Computed values

bare W(110), surface W atom (bonded to 10 W, and to F of the adsorbate; level with the adsorbate-free surface's top heavy atom) beside intact adsorbed hexafluoroacetylacetone (enol), coverage 0.88 per nm² by RPBE ΔSCF on r²SCAN+rVV10 geometries (remark: its lab check passed, but had no case like this) → W 4f7/2 XPS peak position on a Fermi-referenced binding-energy scale calibrated with one measured line 31.25 eV, tungsten 4f7/2 core-electron binding energy shift (ΔCEBE) from the same level in the substrate -0.14 eV